First-principles data

Crystal, System, Functional, Remark, Result
decomposition of surface-bound Al(CH3)3Cl to surface-bound Al(CH3)2Cl and CH3 on aluminum-terminated Al3Ti(110), -, optB88-vdW//rev-vdW-DF2, the same calculation in rev-vdW-DF2 missed its lab check, energy barrier for the surface reaction from the adsorbed initial state 0.32 eV
breakdown of CH3C(C)CHC(C)CH3* into CH3C(C)CH* and CH3CC* on an Ru(0001) surface carrying a preadsorbed N layer of 3.9 atoms per nm², 1.02 nm² cell, r2SCAN+rVV10//rev-vdW-DF2, "the same calculation in rev-vdW-DF2 missed its lab check on clean surfaces' barriers; the layer rearranges into a higher form than its reference, and a lower one may exist; the search may have missed a lower arrangement of the layer", "energy barrier for the surface reaction from the adsorbed initial state 1.55 eV; reverse activation barrier from the separately adsorbed products 0.78 eV; transition-state energy relative to that on the clean surface, both referenced to the gas phase 1.14 eV"
reaction Rh(CH2CHCHCH2)(Cp)* → Rh(cyclo[CCHCHCHCH])(CH2CHCHCH2)* + H* on Rh(211), -, r2SCAN+rVV10//rev-vdW-DF2, the same calculation in rev-vdW-DF2 missed its lab check; the slab's lower magnetic state isn't used, "energy barrier for the surface reaction from the adsorbed initial state 0.50 eV; transition-state level on the energy profile, with the gas-phase reactant as zero -3.88 eV"
*BHF → *BH + *F over Mo(321), -, rev-vdW-DF2, this method missed its lab check, energy barrier for the surface reaction from the adsorbed initial state 0.33 eV
reaction Mo(N(CH3)2)4(NH)* → Mo(N(CH3)2)4* + NH* on Mo/N-terminated β-Mo2N(001), -, RPBE//rev-vdW-DF2, -, energy barrier for the surface reaction from the adsorbed initial state 1.27 eV
the reaction CH3NC(CH3)NC* → CH2NC(CH3)NC* + H* on Ir(111), -, rev-vdW-DF2, this method missed its lab check, energy barrier for the surface reaction from the adsorbed initial state 0.50 eV
reaction SiOH* → OH* + Si* on Si-terminated hexagonal MoSi2(10-11), -, r2SCAN+rVV10//rev-vdW-DF2, the same calculation in rev-vdW-DF2 missed its lab check, energy barrier for the surface reaction from the adsorbed initial state 0.99 eV
the reaction CH3C(CH2)NCCHN* → CH3C(CH)NCCHN* + H* on Al/Co-terminated CoAl(110), -, rev-vdW-DF2, this method missed its lab check, energy barrier for the surface reaction from the adsorbed initial state 0.25 eV
dissociation of adsorbed Al(N(CH3)3) into adsorbed Al and adsorbed N(CH3)3 on Al/Ir-terminated IrAl(110), -, RPBE//rev-vdW-DF2, -, energy barrier for the surface reaction from the adsorbed initial state 1.13 eV
the reaction SiH3* → SiH2* + H* on Si-terminated TaSi2(10-12), -, rev-vdW-DF2, this method missed its lab check, energy barrier for the surface reaction from the adsorbed initial state 0.17 eV
CHCHCHCC* → CHCHCH* + C2* over the Si-terminated (011) facet of PtSi (b < a < c), -, optB88-vdW//rev-vdW-DF2, the same calculation in rev-vdW-DF2 missed its lab check; the surface itself rearranges, energy barrier for the surface reaction from the adsorbed initial state 2.03 eV
CH3N(C)CHC(ads) → CH3NC(ads) + CHC(ads) on Ni(111), -, optB88-vdW//rev-vdW-DF2, the same calculation in rev-vdW-DF2 missed its lab check, energy barrier for the surface reaction from the adsorbed initial state 1.12 eV
the reaction Ti(N(CH3)2)Cl* → TiCl* + N(CH3)2* on Si-terminated C54-TiSi2(111), -, rev-vdW-DF2, this method missed its lab check, energy barrier for the surface reaction from the adsorbed initial state 0.15 eV
reaction Co(Cp)* → Co(cyclo[CCHCHCHCH])* + H* on Co/Si-terminated CoSi(100), -, r2SCAN+rVV10//rev-vdW-DF2, the same calculation in rev-vdW-DF2 missed its lab check; the slab's lower magnetic state isn't used, energy barrier for the surface reaction from the adsorbed initial state 0.87 eV